formula, symmetry, case, theory, result
scheelite ZrGeO4, -, 15 GPa, GGA-PBEsol, volume strain εV -5.748 %
tetragonal RbMnSe2, I-4m2, -, AM05, "near-Fermi-level density of states (DOS, window half-width ≈ 0.2 eV) 0.488 states/eV per atom; average Fermi velocity 3.097 10⁵ m/s; spin polarisation of the electronic states near the Fermi level 99.99 %; maximum local spin moment 3.663 Bohr magnetons"